Computed values

According to PET-MAD-S 1.6 (machine-learned potential), InScN2 [#122] has a formation energy of -1.0 eV/atom.

At the PBE level, MgCoAu [Amm2] (at 10 GPa) shows a computed band gap of 0.0 eV.